Simulation summary

At the PBE0+SOC level, BaSr$_{3}$Te$_{4}$ (No. 123) shows a calculated smallest direct gap of 2.733 eV. At the evGW@r²SCAN level, HfSnS$_{3}$Se (No. 6) shows a calculated smallest direct gap of 2.091 eV.